First-principles data

Task: estimate the LAK on r2SCAN geometries result for a Ga atom (bonded to 4 O at 1.83 to 1.87 Å) (the 3rd highest in coupling of 3 such) in non-crystalline Ga-Zn oxide of metal composition Ga:Zn = 2:1 (non-defective cell, melt-quench realization 4) (remark: such values missed their lab check; a learned potential made the glass).
Answer: ⁷¹Ga QCC (C_Q) -10.8 MHz